DFT results

formula & space group & system & method & remark & result \\
\hline
amorphous HfO2 film surface with an areal OH density of 6.7/nm² & - & reaction OH* + MeSO3H → O3SMe* + H2O (MeSO3H = methanesulfonic acid), slab cell with a surface area of 1.19 nm² & ωB97M-V//r²SCAN+rVV10 & not checked against measurements; one patch of a glass that a learned potential made; other bonds change too & ΔE_rxn (separated reactants → separated products) -0.20 eV; by-product desorption energy 1.96 eV \\
gaseous Mn(CO)3 & - & name: tricarbonylmanganese & binary-encounter-Bethe (BEB) theory on Hartree-Fock orbitals with an ωB97M-V threshold & not checked against measurements; Hartree-Fock's electronic state may differ from DFT's & σ_ion (total, electron impact, 50 eV) 9.41 Å²; σ_ion (total, electron impact, 70 eV) 10.5 Å²; σ_ion (total, electron impact, 100 eV) 10.9 Å²; σ_ion (total, electron impact, 200 eV) 9.48 Å²; σ_ion (total, electron impact, 500 eV) 6.07 Å²; σ_ion (total, electron impact, 1000 eV) 3.82 Å² \\
an antiparallel bilayer of CdI2-type ZnCl2 on H-MoTe2 in AbA CbA stacking & - & sites lettered from the bottom, anions in capitals, strained to a common lattice & DFT-LDA & not checked against measurements & valence band maximum with respect to the top-surface vacuum level -4.990 eV; E_CBM w.r.t. the vacuum above the top surface -3.744 eV \\
gas-phase reaction CH3CH(CH3)NC(CH3)NC(CH3)CH3 → CH3CHNC(CH3)NC(CH3)CH3 + CH3 & - & - & a collision-limit estimate on ωB97M-V//PBE0-D3(BJ) with Lindemann falloff & not checked against measurements & log10(k_max / s⁻¹) at 300 °C in 100 Pa N2, with k_max an upper bound on the rate constant -9.3 \\
surface-mediated loss of the CH3C(O)CC(CH3)O ligand, Rh(CH3C(O)CC(CH3)O)* → Rh* + CH3C(O)CC(CH3)O*, on Al/Rh-terminated RhAl(110) & - & - & r²SCAN+rVV10//rev-vdW-DF2 & the same calculation in rev-vdW-DF2 missed its lab check & barrier height from the adsorbed reactant to the transition state 0.21 eV \\
sublimation 1/2 Ga2(C2H6NO)2(Me)4(s) → GaC4H12NO(g) (C2H6NO has SMILES CN(C)[O-]) & - & 2 formula units per primitive cell of the P21/c molecular crystal & rev-vdW-DF2 & this method missed its lab check on differences between like compounds; this functional's sublimation energies depend on the pseudopotentials & vibrationless sublimation energy Δ_subE at 0 K 126.2 kJ/mol; sublimation enthalpy ΔH_sub at 298 K 118.1 kJ/mol \\
gas-phase dissociative electron attachment e⁻ + NC4H8 → C4H7N (SMILES C1=NCCC1) + H⁻ & - & parent molecule: the neutral radical of the pyrrolidino ligand & CCSD(T)//ωB97X-D3(BJ) & not checked against measurements & 0 K thermochemical limit for the reaction 0.50 eV \\
Ni2Ge (dinickel germanide) & P63/mmc, #194 & structure optimized with r2SCAN & PBEsol + Boltzmann transport with a constant mean free path & not checked against measurements; the lattice has imaginary phonons at 295 K in one or more functionals & [ρ(B) − ρ(0)]/ρ(0) (orbital, B ⊥ J, mean of three axes, Bλ = 100 T nm) 0.72 %; [ρ(B) − ρ(0)]/ρ(0) (orbital, B ⊥ J, mean of three axes, Bλ = 1000 T nm) 20 %; ordinary (orbital) longitudinal magnetoresistance averaged over three axes at a field–mean-free-path product of 100 T nm 0.45 %; ordinary (orbital) longitudinal magnetoresistance averaged over three axes at a field–mean-free-path product of 1000 T nm 12 % \\